crystal, case, method, remark, energy of reaction with all species adsorbed separately [eV]
the reaction CH3OH* → CH3* + OH* on Ir(111) precovered with 2.5 Me-amd per nm², "1.61 nm² cell, Me-amd: N,N'-dimethylacetamidinate", optB88-vdW//rev-vdW-DF2, not checked against measurements, -0.04
reaction Al(iPr-amd)Cl2* → Al(iPr-amd)Cl* + Cl* on Al/Cu-terminated η2-CuAl(001) (axes b < c < a), "iPr-amd: N,N'-diisopropylacetamidinate", optB88-vdW//rev-vdW-DF2, this method puts whole depositions too far uphill, -0.60